| Formula | Space group | System | Theory | Remark | Result |
|---|---|---|---|---|---|
| regular Hf atom (as a self-trapping site) near the interface of La-doped HfO2/SiO2 on Si(001) | - | interface 2: first SiO$_{2}$/HfO$_{2}$ interface, depth in amorphous HfO$_{2}$: 0.7 Å, nearest neighbors of site: 5 O | HSE06 | one site in one model; shallow levels aren't counted | stable charge state throughout the Si band gap 0.00 e |
| amorphous SiO$_{2}$ with 4.1×10¹⁴ OH/cm² | - | reaction O-H* + O-Ni(acac)* → (O)2Ni* + Hacac (later ligand exchange; following O-H* + Ni(acac)2 → O-Ni(acac)* + Hacac; the grafted Ni is bonded to one O, one OH and one Si of the surface), slab model with a 1.45 nm² lateral cell | ωB97M-V//r2SCAN+rVV10 | not checked against measurements; a second program differs on some of this step's energies; a structure isn't fully relaxed; one patch of a glass that a learned potential made | pre-desorption reaction energy (to adsorbed products) 0.86 eV |
| amorphous Ga-Zn-O with Ga:Zn = 5:1 | - | O atom (bonded to 3 Ga; 2.80 Å from the defect) at an O vacancy with one H 2.9 Å away (charge -1; as H on metal; the missing O was bonded to 3 Ga; the metals nearest to the vacant site are Ga at 1.5 Å, Ga at 1.6 Å, Ga at 2.1 Å, Ga at 3.1 Å and Ga at 3.5 Å) | LAK on r2SCAN geometries | such values missed their lab check; a learned potential made the glass; metals trap two of the electrons | ¹⁷O C_Q 5.66 MHz |
| near-interface Si dangling bond backed by three O, SiO$_{2}$ on Si$_{0.5}$Ge$_{0.5}$(001) strained to Si | - | 3.6 Å into the amorphous SiO2 from interface 2, total charge 0, reaction: Si-H + HF → Si-F + H2 | r2SCAN | one path at one site in one model; not checked against measurements | back-reaction barrier, E$_{b}$,rev 2.63 eV |
| monoclinic HfO2 | P21/c | Y on Hf's site next to interstitial H, charge +1, spin 1/2, about C1 symmetry, nucleus: Y with 7 O at 2.16 to 2.39 Å, part of the defect, 2.39 Å from the atom with the most spin | PBEsol on HSE06 geometries | - | spin-up minus spin-down electron count in the atom's Voronoi cell -0.003 electrons |
| amorphous Ga-Zn oxide (Ga:Zn = 1:1) | - | Ga atom (neighbours O at 1.83 and 1.89 Å; H at 1.56 Å; nearest metal Zn at 2.54 Å; 1.56 Å from the defect) with the most spin in its sphere at an O vacancy with one H 2.5 Å away (charge 0; as H on metal; the missing O was bonded to 1 Ga and 2 Zn; the metals nearest to the vacant site are Ga at 1.6 Å, Zn at 1.7 Å, Zn at 2.3 Å, Ga at 3.2 Å and Ga at 3.4 Å) | r2SCAN | not checked against measurements; a learned potential made the glass; this method's Ga and In couplings were 30 to 70% too small in two measured radicals; the isotropic part lacks core polarization; this form is never the stable one in HSE06 | isotropic hyperfine parameter for ⁶⁹Ga 636 MHz; smallest-magnitude ⁶⁹Ga A-tensor principal value 557 MHz; principal ⁶⁹Ga HFCC (middle in magnitude) 561 MHz; ⁶⁹Ga hyperfine tensor eigenvalue of greatest magnitude 790 MHz |
| O$_{4}$SiZr | I4$_{1}$/amd | aluminum-on-silicon substitution neighboring a hydrogen interstitial defect, lowest-energy configuration for each charge state | HSE06 | the pair may not be bound; not checked against measurements | ε(0/-2) − E$_{VBM}$ at ΔV/V = -1.5% (hydrostatic) 5.262 eV; ε(0/-2) − E$_{VBM}$ at ΔV/V = +1.5% (hydrostatic) 5.189 eV; thermodynamic transition level ε(0/-2) relative to the valence band maximum under -2% biaxial strain in the (001) plane 5.195 eV; thermodynamic transition level ε(0/-2) relative to the valence band maximum under +2% biaxial strain in the (001) plane 5.239 eV; ε(0/-2) − E$_{VBM}$ for the lowest-energy orientation under [100] uniaxial stress at -1% strain 5.230 eV; ε(0/-2) − E$_{VBM}$ for the lowest-energy orientation under [100] uniaxial stress at +1% strain 5.242 eV |
| HfO$_{4}$Si | I4$_{1}$/amd | aluminum-on-silicon substitution neighboring a boron-on-silicon substitution, charge -1, spin 1/2, about Cs symmetry, nucleus: Si with 4 O at 1.63 to 1.64 Å, 4.15 Å from the atom with the most spin | HSE06 | - | spin-up minus spin-down electron count in the atom's Voronoi cell 0.000 electrons |
| hydroxyl-covered (0001) face of alpha-Al$_{2}$O$_{3}$ bearing 15.3 bridged OH groups per square nanometre | - | O atom (in a molecule with no bond to the surface; bonded to C; one of 3 alike) of intact adsorbed tricarbonyl(2,3-dimethylbutadiene)ruthenium, at a coverage of 0.73/nm² | PBEsol ΔSCF on r2SCAN+rVV10 geometries | its lab check passed, but had no case like this | O 1s binding energy (referenced to the vacuum level of the adsorbate-free surface, calibrated to one measured line) 537.96 eV; O 1s CLS relative to the substrate component 3.61 eV |
| amorphous Ga-Zn-O with Ga:Zn = 1:2 | - | O atom (bonded to 1 Ga and 2 Zn; 3.46 Å from the defect) at an O vacancy holding one H (charge +1; as H on metal; the missing O was bonded to 4 Zn; nearest metals Zn at 1.7 Å, Zn at 2.0 Å, Zn at 2.2 Å, Zn at 2.7 Å and Zn at 3.2 Å) | HSE06 on r2SCAN geometries | such values missed their lab check; a learned potential made the glass | ¹⁷O C_Q 5.63 MHz |
| initially bare MgO(100) with 5.7 × 10¹⁴ O cm⁻² replaced by S | - | periodic surface cell, 1.41 nm² in area | HSE06//r2SCAN+rVV10 | a rebuilt layer, which a real surface needn't reach | E$_{vac}$(modified) − E$_{vac}$(unmodified), each relative to the potential deep in the slab 2.14 eV |
| Al diffusion along the (11-22)[1-100] symmetric tilt grain boundary in hcp Ru | - | - | PBEsol | the same calculation in r2SCAN missed its lab check | E$_{m}$ of the Al–vacancy complex on Ru sites, ∥ [1$\bar{1}$00] 2.06 eV; E$_{m}$ of the Al–vacancy complex on Ru sites, ∥ [11$\bar{2}$$\bar{3}$] 1.51 eV |
| Co at the Σ3 (112)[1-10] symmetric tilt grain boundary in fcc Ir | - | substituting for Ir, 5.52 solute atoms per nm² | PBEsol + Landauer transport | the same calculation in r2SCAN missed its lab check on pure metals' clean boundaries; the functionals differ widely on the added resistance; what a magnetic solute adds depends strongly on the functional; may not be converged | solute-induced increase in specific grain boundary resistance 0.091 fΩ m²; area-normalized resistance 0.654 fΩ m²; mean electron reflectivity 56.8 %; Landauer–Büttiker conductance per unit area 0.8690 ×10¹⁵ S/m² |
| Mg at the Σ7(111) twist GB in fcc Cu | - | one solute per 1.16 nm² of boundary area | r2SCAN | only its sign was checked against measurements | Rice-Wang change in work of separation per solute atom, solute at its most stable site on either fracture surface (negative if embrittling) -0.40 eV; Δ(2γ_int), solute at its most stable site on either fracture surface -0.06 J m-2 |
| [WO$_{3}$(C$_{3}$H$_{4}$O$_{3}$)]²⁻ dissolved in water | - | distorted trigonal bipyramidal, singlet, ligand bound by 1 alcohol O and 1 carboxyl O; ligand, in any protonation state: L-lactate | B3LYP-D4/C-PCM with no outer waters | - | d(W–O, ligand alcohol) 1.977 Å; d(W–O_carboxyl) 2.269 Å; r(W-oxo) 1.775 Å |
| reaction Al(N(CH3)2)2Cl* → Al(N(CH3)2)Cl* + N(CH3)2* on Al/Cu-terminated θ-CuAl2(101) | - | - | RPBE//rev-vdW-DF2 | this method puts whole depositions too far uphill | ΔE$_{r}$ (each adsorbed species calculated separately) -0.05 eV |
| amorphous form of Ga$_{2}$O$_{3}$ | - | O atom (bonded to 3 Ga; 3.10 Å from the defect) at an O vacancy holding one H (charge +1; as H on metal; the missing O was bonded to 3 Ga; nearest metals Ga at 1.9 Å, Ga at 1.9 Å, Ga at 2.2 Å, Ga at 3.2 Å and Ga at 3.4 Å) | r2SCAN | not checked against measurements; a learned potential made the glass; without the cell's charged background, about 0.2 eV higher per unit of positive charge; with the core hole its sign may differ | O 1s binding energy shift in the initial-state approximation, relative to the O mean in the pristine film 0.68 eV; initial-state ΔBE(O 1s) vs. the same atom without the defect 0.32 eV |
| hydroxylated bixbyite In$_{2}$O$_{3}$(111) surface with a bridging OH density of 3.4 nm⁻² | - | reaction O-ZnMe* + H2O → O-Zn(OH)* + CH4 (co-reactant's ligand exchange; following O-H* + ZnMe2 → O-ZnMe* + CH4; the grafted Zn is bonded to one O and one OH of the surface), slab model with a 1.78 nm² lateral cell | transition-state theory on HSE06-D3(BJ)//r2SCAN+rVV10 | r2SCAN+rVV10 missed its lab check on barriers | log10(k/s⁻¹) from the adsorbed state at 400 °C 2.6 |
| perovskite BaZrO3 with 1 Al for Zr and 1 F for O in 8 formula units | - | lowest arrangement found, stress-free, space group P4, pseudocubic axes a ≤ b ≤ c | r2SCAN+rVV10 | not checked against measurements; its symmetry isn't settled; includes local shifts around the defects | mean Zr polar displacement along the a axis 0.000 Å; average b-axis polar displacement of zirconium atoms 0.000 Å; polar displacement parallel to c averaged over zirconium sites 0.037 Å; point-charge polarization with formal ionic charges 2.6 μC cm⁻² |
| (0001) face of beta-Si$_{3}$N$_{4}$ carrying 6.0 NH$_{2}$ sites and 6.0 NH sites per nm² | - | band of the scissor of NH2 bonded to Si (one mode per cell) at the reacting site before the step N-HfCl3* + N2H4 → N-HfCl2(NHNH2)* + HCl (earlier: HfCl4 binds at N-H and loses Cl as HCl), computational cell 1.5 nm² in area | r2SCAN+rVV10 | such values missed their lab check in r2SCAN+rVV10 | band position (harmonic approximation) 1554 cm⁻¹; harmonic frequency of the deuterated isotopologue (D replacing H) 1170 cm⁻¹ |
| otherwise Cl-saturated Ge(001)(2×1) | - | reaction Br* + H* → HBr(g) (recombinative desorption) at the two atoms of one dimer (Ge-Br and Sn-H), slab model with a 2.56 nm² lateral cell | transition-state theory on rev-vdW-DF2//r2SCAN+rVV10 | r2SCAN+rVV10 missed its lab check on barriers; the products lie above the transition state | log k (base 10, s⁻¹), 300 °C 4.5; log k (base 10, s⁻¹), 400 °C 5.8; log k (base 10, s⁻¹), 500 °C 6.8 |
| diamond cubic Si | Fd-3m | Au on Si's site next to interstitial Fe, charge +1, spin 1, about Cs symmetry, nucleus: Si with 4 Si at 2.34 to 2.40 Å and 1 Fe at 2.57 Å, 2.57 Å from the atom with the most spin | r2SCAN on HSE06 geometries | may be spin-contaminated | spin-up minus spin-down electron count in the atom's Voronoi cell 0.028 electrons |
| HCOO adsorbed on Rh(100) | - | slab area 1.16 × 10⁻¹⁴ cm² per cell | optB88-vdW//rev-vdW-DF2 | - | mean energy of formation per adspecies at a surface density of 8.6 nm⁻², relative to H$_{2}$O(g), CH$_{4}$(g) and H$_{2}$(g) 1.38 eV; mean energy of formation per adspecies at a surface density of 10.3 nm⁻², relative to H$_{2}$O(g), CH$_{4}$(g) and H$_{2}$(g) 1.80 eV |
| Ni(dmap)2 adsorbed on Ni/Si-terminated NiSi(111) precovered with 2.6 N(CH3)2 per nm² | - | 1.54 nm² cell, dmap: 1-dimethylamino-2-propoxide | rev-vdW-DF2 | this method missed its lab check on clean surfaces; the layer rearranges into a higher form than its reference, and a lower one may exist; an adsorbed state may be short-lived | shift in adsorption energy vs. the clean surface (positive if weaker) 2.13 eV |
| GaN | - | cadmium-on-gallium substitution neighboring a magnesium-on-gallium substitution, total spin moment of 1 μB in the -1 charge state and 0 μB in the -2 charge state | HISS | the pair isn't bound at some charges; this method missed its lab check | (2-/-) CTL above the VBM 1.49 eV; (2-/-) CTL below the CBM 2.57 eV |
| amorphous In-Zn oxide (In:Zn = 1:5) | - | Zn atom (bonded to 4 O at 1.95 to 2.04 Å), defect-free, quenched sample 4 | HSE06 on r2SCAN geometries | such values missed their lab check; a learned potential made the glass | ⁶⁷Zn NMR quadrupolar coupling parameter C_Q 18.4 MHz |
| hexagonal La2O3 | P-3m1 | C on O's site, net spin 2 μB at charge 0 and 1 μB at charge -1 | r2SCAN | the host also self-traps holes; such energies were too low in their lab check | photon energy of vertical emission on hole capture at charge -1, if radiative 1.61 eV; vertical photoionisation energy for hole release from charge state 0 3.00 eV |
| reaction Si2Cl6* → 2 SiCl3* on Si-terminated CoSi2(111) precovered with 2.7 Me-amd per nm² | - | 1.49 nm² cell, Me-amd: N,N'-dimethylacetamidinate | RPBE//rev-vdW-DF2 | the layer has a lower arrangement that the search missed; the barrier may be too low, as DFT didn't follow the whole path; the reactant is unbound in this method, so this means little | activation energy from the adsorbed reactant 0.96 eV |
| amorphous Ga-Zn-O with Ga:Zn = 2:1 | - | Ga atom (bonded to 4 O; 3.85 Å from the defect) at an O vacancy (charge 0; the missing O was bonded to 2 Ga and 1 Zn; nearest metals Ga at 1.7 Å, Zn at 1.7 Å, Ga at 2.4 Å, Ga at 3.2 Å and Ga at 3.5 Å) | LAK on r2SCAN geometries | such values missed their lab check; a learned potential made the glass | C_Q (e²qQ/h) of ⁷¹Ga -11.6 MHz |
| zinc-blende GaSb | F-43m | vanadium (V, which isn't a vacancy) on Ga's site, net spin 2 μB at charge 0 and 3 μB at charge -1 | r2SCAN | one charge would lose its carrier to a band; such values missed their lab check | Franck–Condon shift d$_{FC}$ in charge state 0, from the geometry of charge state -1 0.11 eV; S (q = 0, from the q = -1 geometry) 13; effective harmonic phonon energy of the q = 0 potential energy curve in the 0/-1 configuration coordinate diagram 9 meV; Franck–Condon shift d$_{FC}$ in charge state -1, from the geometry of charge state 0 0.11 eV; S (q = -1, from the q = 0 geometry) 12; effective harmonic phonon energy of the q = -1 potential energy curve in the 0/-1 configuration coordinate diagram 9 meV |
| AlSc | Pm$\bar{3}$m | chromium-on-aluminum substitution | optB86b-vdW on r2SCAN geometries | - | μ(Cr) 1.30 μB |
| crystalline InGaZnO$_{4}$ (R3m) containing 4.9×10²⁰ cm⁻³ of substitutional Nb on 4% of the Ga positions | - | crystal with separate Ga and Zn layers, neutral dopants in a periodic supercell, undoped r2SCAN lattice parameters, C$_{s}$ site symmetry, without SOC | TASK on r2SCAN geometries | not checked against measurements | ΔE$_{VBM}$ (doped minus undoped, host cores aligned) -0.022 eV; band-unfolding weight of the VBM state 93 %; projection of the VBM state onto Nb 0.1 %; change in CBM energy due to doping, with the host atom cores as reference -0.025 eV; Bloch spectral weight of the CB edge 99 %; niobium character of the conduction band edge 0.3 % |